Computed values

| Formula | Case | Functional | Remark | Mean energy of the second-lowest Ti d level in the conduction band (above the valence band edge) [eV] | Bottom of the second-lowest Ti d level in the conduction band (above the valence band edge) [eV] | Top of the second-lowest Ti d level in the conduction band (above the valence band edge) [eV] | Filling of the second-lowest Ti d level in the conduction band [%] | Share on Ti of the second-lowest Ti d level in the conduction band [%] |
|---|---|---|---|---|---|---|---|---|
| SnO2 (P42/mnm) with Ti on 2.08% of the Sn sites (5.7×10²⁰ cm⁻³) | periodic array of neutral dopants, at the undoped r2SCAN lattice, no spin-orbit coupling | r²SCAN | not checked against measurements | 3.48 | 3.34 | 3.54 | 0.0 | 78 |